{"formula": "clean AlN(10-10) surface", "case": "surface Al atom (bonded to 3 N, and to Cl of the adsorbate; level with the adsorbate-free surface's top heavy atom; one of 2 alike) beside reacted Si2Cl6 (split into Cl4Si2 (on Al and N) and 2 × Cl (on Al)), areal coverage of 1.08 per square nanometer", "xc": "r2SCAN on r2SCAN+rVV10 geometries", "remark": "other products may be lower", "Bader charge of Al (ground state) [e]": 2.40, "Bader charge of Al (with the core hole, counting its charge) [e]": 2.53, "range of the initial-state Al 2p3/2 shifts over the like atoms (highest less lowest) [eV]": 0.05}